amorphous InGaZnO4 cooled from the melt at 270 K/ps, Zn atom (bonded to 3 O at 1.84 to 1.97 Å), defect-free, quenched sample 3
functional: DFT (r2SCAN)
remark: such values missed their lab check; a learned potential made the glass
⁶⁷Zn quadrupolar coupling constant C_Q: 47.3 MHz
EFG tensor asymmetry: 0.44